First-principles data

amorphous HfO2 with 6.7 OH per nm², reaction O-H* + HfCl4 → O-HfCl3* + HCl at a full inhibitor layer of CF3COOH (bound by CF3COOH + OH* → C2O2F3* + H2O; 4.2 per nm²), less one molecule per cell,, 1.19 nm² cell, gas at 10 Pa
functional: transition-state theory on r2SCAN+rVV10
remark: not checked against measurements; from a constrained structure, not a true saddle; one patch of a glass that a learned potential made; the products lie above the transition state; with estimated vibrations
Arrhenius activation energy of the reaction from the adsorbed state at 250 °C: 0.70 eV
log10 of the pre-exponential factor for the reaction from the adsorbed state in s⁻¹ at 250 °C: 13.1
common logarithm of the forward reaction rate coefficient (per second, from the adsorbed state) at 250 °C: 6.4
log10 of the reaction probability at 250 °C: -5.5

gaseous InH2I⁻, doublet, anion of: dihydridoiodoindium
functional: ωB97X-D3(BJ)
distance from the indium centre to a ligand hydrogen atom: 1.775 Å
In–I distance: 2.811 Å
θ_H-In-H: 114 degrees
smallest angle subtended at indium by its hydrogen and iodine neighbours: 104 degrees
largest H–In–I bond angle: 105 degrees

elementary step NbF5* + SiI3* → NbF4* + SiFI3* on Si-terminated NbSi2(10-12)
functional: r2SCAN+rVV10//rev-vdW-DF2
remark: this method puts whole depositions too far uphill
reaction energy E_rxn, non-interacting separate adsorbates: 0.22 eV

O vacancy close to the o-Hf0.5Zr0.5O2(100)/a-SiO2 heterointerface, o-Hf0.5Zr0.5O2, 1.8 Å from interface 2, 1×Hf + 2×Zr coordination
functional: HSE06
remark: one site in one model; this method missed its lab check
effective correlation energy U for defect charge q = 0: 0.99 eV
effective correlation energy U for defect charge q = -1: -0.10 eV

cubic RuAl (ruthenium monoaluminide) (space group Pm-3m), freestanding 0.84-nm-thick (110)-oriented thin film, at 300 K, for charge transport in the [1-10] direction in a slab of 4 atomic planes
functional: PBEsol on rescaled r2SCAN geometries
remark: not checked against measurements; functionals differ widely on its moments
ballistic electrical conductance per unit transverse length: 9.08 G₀/nm
ballistic Landauer conductance per cross-sectional area G/A: 0.836 ×10¹⁵ S/m²
ballistic conductance per area normalized to the bulk value: 0.610
σ/σ_bulk (same constant τ): 0.489

cubic CoSi (cobalt monosilicide) (space group P213), Ir at the Si position
functional: PBEsol
remark: it's magnetic in only some functionals
local magnetic moment of the Ir defect atom, positive when parallel to the cell's total moment: 0.00 μB

gaseous Mg(OH)⁻, singlet, anion of: hydroxomagnesium
functional: ωB97X-D3(BJ)
vibrational wavenumber in the harmonic approximation (mode 1 out of 3, lowest first): 260 cm^-1
vibrational wavenumber in the harmonic approximation (mode 2 out of 3, lowest first): 573 cm^-1
vibrational wavenumber in the harmonic approximation (mode 3 out of 3, lowest first): 3934 cm^-1

Cp/Si-terminated Mo5Si3(110), in-plane cell area 1.01 nm²
functional: optB88-vdW//rev-vdW-DF2
remark: not checked against measurements
mean energy of formation per adsorbate from CH4(g) and H2(g) at 1.0 per nm²: 5.18 eV
mean energy of formation per adsorbate from CH4(g) and H2(g) at 2.0 per nm²: 5.20 eV
mean energy of formation per adsorbate from CH4(g) and H2(g) at 3.0 per nm²: 5.25 eV
mean energy of formation per adsorbate from CH4(g) and H2(g) at 4.0 per nm²: 5.37 eV
mean energy of formation per adsorbate from CH4(g) and H2(g) at 5.0 per nm²: 5.64 eV

amorphous Ga-Zn mixed oxide with a molar Ga-to-Zn ratio of 5:1, Ga atom (neighbours O at 1.80, 1.83 and 1.84 Å; nearest metal Ga at 2.51 Å; 4.83 Å from the defect) with the most spin in its sphere at an O vacancy holding one H (charge 0; as H on metal; the missing O was bonded to 3 Ga; nearest metals Ga at 1.7 Å, Ga at 1.8 Å, Ga at 2.4 Å, Ga at 3.4 Å and Ga at 3.7 Å)
functional: r²SCAN
remark: a learned potential made the glass; this form is never the stable one in HSE06
s-channel spin population in the atom's projector augmented-wave sphere: 0.059 electrons
p component of the local spin magnetization in the PAW sphere: 0.111 electrons
d contribution to the atomic spin moment inside the PAW sphere: 0.017 electrons

rutile tin(IV) oxide (space group P42/mnm), Al at the Sn position, lowest formation energy configuration for each q
functional: HSE06
remark: the supercell may bias an open shell's anisotropy; not checked against measurements
formation energy change ΔE_form at the VBM for defect charge +1 and a -1.5% hydrostatic change in cell volume: -106 meV
formation energy change ΔE_form at the VBM for defect charge +1 and a +1.5% hydrostatic change in cell volume: 93 meV
change in defect formation energy at -2% biaxial strain in the (001) plane for charge state +1, with the Fermi level at the VBM: -158 meV
change in defect formation energy at +2% biaxial strain in the (001) plane for charge state +1, with the Fermi level at the VBM: 76 meV
formation enthalpy change of the defect in charge state +1 with uniaxial loading along [100] to -1% strain, preferred orientation, Fermi energy at the valence-band edge: -20 meV
formation enthalpy change of the defect in charge state +1 with uniaxial loading along [100] to +1% strain, preferred orientation, Fermi energy at the valence-band edge: 5 meV

diamond-cubic Ge (space group Fd-3m), Bi on Ge's site next to a vacancy of Ge, net spin 2 μB at charge -1 and 1 μB at charge -2
functional: HSE06
remark: the spin is unsure; depends on the cell's size; from an extrapolated curve; such barriers missed their lab check, and real ones can be far lower
classical hole capture barrier at charge -2 from the configuration coordinate diagram: 0.94 eV

decomposition of chemisorbed or physisorbed TiNI2 to surface-bound TiNI and I on N/Ti-terminated TiN(100)
functional: r2SCAN+rVV10//rev-vdW-DF2
remark: this method puts whole depositions too far uphill
reaction energy E_rxn, non-interacting separate adsorbates: 0.86 eV